{"compound": "Cl on O's site in a stack of amorphous HfO2 between TiN(001) electrodes", "system": "2.4 Å from the electrode's outer plane at interface 1, at a site bonded to 2 Hf + 1 Ti, 8.6×10¹³ per cm²", "method": "PBEsol", "remark": "one site in one model; includes a wider rearrangement of the stack; only its sign was checked against measurements", "electron barrier shift (positive for an increase in effective work function) [eV]": -0.08}
{"compound": "F on N's site in a stack of amorphous HfO2 and amorphous SiO2 between TiN(001) electrodes with 1.7 more O per nm²", "system": "in the electrode's outer plane at interface 1 (with the amorphous HfO2), at a site bonded to 5 Ti, 8.6×10¹³ per cm²", "method": "PBEsol", "remark": "one site in one model; only its sign was checked against measurements", "electron barrier shift (positive for an increase in effective work function) [eV]": -0.08}